Calculated properties

[rev-vdW-DF2] NbWS3Te (P3m1): D_calc = 6.861 g/cm3, avg. NN distance r_NN = 2.503 Å, lattice parameter along the a axis = 3.341 Å, cell parameter along the c axis = 12.53 Å, average of the 6 shortest interatomic distances from the Nb site = 2.480 Å
[PET-MAD-S 1.6 (machine-learned potential)] TaZrN2 (P-6): volume = 12.1 Å3/atom